{"formula": "hydroxylated wurtzite ZnO(0001) (5.6 bridging OH/nm²)", "case": "surface Zn atom (bonded to 3 O, and to O of the adsorbate; 1.1 Å below the adsorbate-free surface's top heavy atom; one of 2 alike) beside the adsorbed product of the step OH* + AcOH → OAc* + H2O, coverage 0.92 per nm²", "xc": "r2SCAN+rVV10", "remark": "the slab has an unscreened polarization field; the product may have lower forms", "length of the shortest zinc–oxygen bond [Å]": 2.00, "d_max(Zn–O) [Å]": 2.04, "surface–adsorbate Zn–O bond length [Å]": 2.05}